When Au2KCs3AsP (space group Pm) is calculated with PBEsol (remark: doubtful), the ε(0) is 14.4.
We ran PBEsol on Ge6SiC (space group P3m1) ((0001) biaxial strain, ε = -0.75%) and found that its lowest ω_opt(Γ) (< 0 if imaginary) is 50.21 cm^-1.